Computed values

* NbHf2Se6 [No. 12]: rev-vdW-DF2 formation energy from the elements -1.14 eV/atom